DFT results

Within r²SCAN, SrAu$_{6}$Ge (#166) is found to have an absorption of a small sphere in water (400 to 700 nm) of 18 μm²/μm³ and an absorption of a small sphere in water (700 to 1350 nm) of 4.2 μm²/μm³.